Within DFT-r2SCAN, LaTiNO2 [I212121] (+2% (001) biaxial strain) is found to have a volume of 13 Å³/atom.
FeGa2 [Fddd] was studied in DFT-r2SCAN, where its volume equals 13 Å³/atom.